Simulation summary

DFT (PBE) predicts that Ba2ZrTiO6 [No. 225] has an energy per atom referenced to the P4/mmm structure of -14.48 meV per atom.
LDA+U gives Sr2ZrTiO6 [No. 99] (remark: doubtful: it includes the strain energy of another functional's geometry) an energy per atom referenced to the P4/mmm structure of 5.63 meV per atom.